Computed values

compound	symmetry	theory	bulk modulus [GPa]
tetragonal GeTe$_2$	P4$_2$/nmc, No. 137	r²SCAN+rVV10	30
orthorhombic Al$_3$GaNiEu	Cmcm, No. 63	r²SCAN	79